DFT results

At the r2SCAN + SOC level, Zr6FeCu in I4/mmm shows a magnetic anisotropy energy density of 0.11 MJ/m³ and a magnetocrystalline anisotropy (MCA) of 0.11 meV per magnetic atom. At the r²SCAN level, YIr2PdB in P4/mmm shows a principal EFG component Vzz at the Ir site of 18.4 ×10²¹ V/m², an EFG asymmetry (Ir) of 0.88, an absolute value of the nuclear quadrupole coupling constant of iridium of 362 MHz and a highest pure quadrupole resonance frequency of iridium of 203 MHz. According to r²SCAN, CaAuInAl in Cmc21 has a principal EFG component Vzz at the Au site of 6.91 ×10²¹ V/m² and an EFG asymmetry (Au) of 0.94. At the HSE06 + SOC level, holes in Tl3SbS4 in P-1 shows a S at carrier concentration 1e+21 cm⁻³ and T = 300 K of 47 μV K⁻¹. At the r²SCAN level, α-BiB3O6 in C2 (at 300 K) shows a κ_lat of 5.4 W/(m·K), a lattice thermal conductivity κ_pure of isotopically pure material of 5.5 W/(m·K), a lattice thermal conductivity including grain-boundary scattering (100 nm grains) of 3.9 W/(m·K), a thermal diffusivity of the lattice of 2.6 mm²/s, a CV per unit volume of 2.07 MJ/(m³ K) and a heat-capacity-weighted anharmonic phonon linewidth as a percentage of frequency of 2.2. According to r2SCAN + SOC, CaFe2Al9 in P6/mmm has a m_orb(Fe) for M ∥ c of 0.015 μ_B and a Fe orbital moment for magnetization along the a axis of 0.029 μ_B. According to r²SCAN, YPt2Ag in I4/mmm has a principal EFG component Vzz at the Pt site of 23.2 ×10²¹ V/m² and an EFG asymmetry (Pt) of 0.00. At the r²SCAN level, Y2CoCu in Amm2 shows a Curie–Weiss θ of 384 K. According to r²SCAN, Co5Ir in C2/m has a principal EFG component Vzz at the Ir site of 4.25 ×10²¹ V/m², an EFG asymmetry (Ir) of 0.83, an absolute value of the nuclear quadrupole coupling constant of iridium of 83.9 MHz and a highest pure quadrupole resonance frequency of iridium of 46.6 MHz. According to r²SCAN, amorphous Fe75B17Ta8 (remark: a learned potential made the glass; the density missed its lab check) has an E-modulus of 166.350 GPa, a mean coordination by solid-angle shells of 12.210 and a mean bond length by solid-angle shells of 2.518 Å. According to r²SCAN, K2Os(OH)6 in P-1 has a splitting between the top valence band and the next same-spin band of 0.56 eV. At the r2SCAN + SOC level, VPt6Au in P4/mmm shows a magnetic anisotropy energy density of -0.25 MJ/m³ and a magnetocrystalline anisotropy (MCA) of -0.19 meV per magnetic atom. According to r2SCAN+U, Li2NiAlO4 in P2/m has an electron effective mass along b of 3.3 m0, an electron effective mass along an axis tilted 7 degrees from [101] of 3.8 m0 and an electron effective mass along an axis tilted 8 degrees from [10−1] of 18 m0. At the HSE06 + SOC level, conduction-band electrons in YWC2 in Pnma shows a S at carrier concentration 1e+18 cm⁻³ and T = 300 K of 0 μV K⁻¹, a S at carrier concentration 1e+19 cm⁻³ and T = 300 K of 0 μV K⁻¹, a S at carrier concentration 1e+20 cm⁻³ and T = 300 K of 0 μV K⁻¹ and a S at carrier concentration 1e+21 cm⁻³ and T = 300 K of 1 μV K⁻¹. According to r²SCAN, FeRh2Ir5 in I4/mmm has a principal EFG component Vzz at the Fe site of -0.57 ×10²¹ V/m². According to r2SCAN+rVV10 with HSE06 band edges, a Fm-3m LaN (100)/P-4m2 AlInAs2 (001) [zincblende (100)] junction (remark: this method missed its lab check) has a valence band offset ΔEv (positive if lower in AlInAs2) of -0.50 eV and a conduction band offset ΔEc (positive if lower in AlInAs2) of -1.29 eV. At the r²SCAN level, SrPdAgZn in R3m shows a visible light transmittance of a 10 nm film of 51 %. At the r²SCAN level, Hf2FeIr in P4/mmm shows a principal EFG component Vzz at the Ir site of -12.4 ×10²¹ V/m², an EFG asymmetry (Ir) of 0.00, an absolute value of the nuclear quadrupole coupling constant of iridium of 244 MHz and a highest pure quadrupole resonance frequency of iridium of 122 MHz. According to r²SCAN, Sr2IrTaO6 in C2/m has an absolute value of the nuclear quadrupole coupling constant of iridium of 13.2 MHz, a highest pure quadrupole resonance frequency of iridium of 6.63 MHz, a principal EFG component Vzz at the Ta site of 1.75 ×10²¹ V/m², an absolute value of the nuclear quadrupole coupling constant of tantalum of 134 MHz and a highest pure quadrupole resonance frequency of tantalum of 28.6 MHz. According to r²SCAN, the 193Ir Mössbauer effect in Hf2Fe2Ir2GaAl in P-4m2 has an iridium quadrupole splitting Δ of -0.30 mm/s, a principal EFG component Vzz at the Ir site of -1.74 ×10²¹ V/m² and an EFG asymmetry (Ir) of 0.89. At the r2SCAN+rVV10 shifted to the HSE06 gap level, RbSnH in P21/m shows a direct-transition absorption coefficient α(589 nm) of 22 per μm. At the r2SCAN + SOC level, Mn3CoRh2As3 in Amm2 shows a magnetic anisotropy energy density of 1.04 MJ/m³, a magnetocrystalline anisotropy (MCA) of 0.21 meV per magnetic atom, an anisotropy field of 2.8 T, a κ (magnetic hardness) of 1.23 and a BH_max limit of 172 kJ/m³. According to r²SCAN, LaRhPt in Imma has a principal EFG component Vzz at the La site of -1.51 ×10²¹ V/m². According to r²SCAN, SrCaAu4 in Immm has a principal EFG component Vzz at the Au site of 23.4 ×10²¹ V/m², an EFG asymmetry (Au) of 0.27, an absolute value of the nuclear quadrupole coupling constant of gold of 310 MHz and a highest pure quadrupole resonance frequency of gold of 157 MHz. According to r2SCAN + SOC, InCrSe2 in R3m has a magnetic anisotropy energy density of 0.23 MJ/m³, a magnetocrystalline anisotropy (MCA) of 0.13 meV per magnetic atom, an anisotropy field of 1.5 T, a κ (magnetic hardness) of 1.39 and a BH_max limit of 30 kJ/m³. According to r2SCAN with HSE06 band edges, Al on Ti's site in SrMg3TiN4 in I41/a (in the growth that favours it most) (remark: further charges may be stable) has a defect formation energy E^f for a mid-gap Fermi level of 0.13 eV. At the r²SCAN level, the 121Sb Mössbauer effect in VFeSb in P-3m1 shows an isomer shift (IS) at the Sb site relative to InSb of 2.42 mm/s, a quadrupole coupling eQV_zz at the Sb site of -0.90 mm/s, a principal EFG component Vzz at the Sb site of 2.06 ×10²¹ V/m² and an EFG asymmetry (Sb) of 0.00. At the r²SCAN level, the 197Au Mössbauer spectrum of Ti2TaAuC in P4/mmm shows a gold quadrupole splitting Δ of 0.55 mm/s, a principal EFG component Vzz at the Au site of 5.17 ×10²¹ V/m² and an EFG asymmetry (Au) of 0.00. According to r2SCAN+rVV10, Sc2TeS2 in Immm has a heat capacity per unit mass at 300 K of 0.409 J/g·K. According to r2SCAN+rVV10 with HSE06 band edges, a V_O center in Se2O5 in P21/c (Wyckoff 4e, x = 0.21, y = 0.61, z = 0.88, equilibrated with the competing phases the compound would decompose into) (remark: From another starting structure this defect rearranged the whole cell, so a lower form exists, its energies are upper limits, and its levels may be wrong) has a defect formation energy at the valence band maximum (q = +2) of -1.69 eV and a defect formation energy at the valence band maximum (q = +1) of -0.55 eV. At the r2SCAN+rVV10 level, BiBr3 in C2/m shows a Bi a-axis RMS displacement at 298 K of 0.145 Å, a root-mean-square displacement of bismuth atoms along b at 298 K of 0.144 Å, an rms vibrational amplitude of bismuth in the c direction at 298 K of 0.158 Å, a Br a-axis RMS displacement at 298 K of 0.186 Å, a root-mean-square displacement of bromine atoms along b at 298 K of 0.186 Å and an rms vibrational amplitude of bromine in the c direction at 298 K of 0.171 Å. According to r²SCAN, SrHfGe2O7 in C2 has a one-dimensional rms displacement of Sr atoms at 0 K of 0.043 Å, a one-dimensional rms displacement of Hf atoms at 0 K of 0.028 Å, a one-dimensional rms displacement of Ge atoms at 0 K of 0.034 Å and a one-dimensional rms displacement of O atoms at 0 K of 0.059 Å.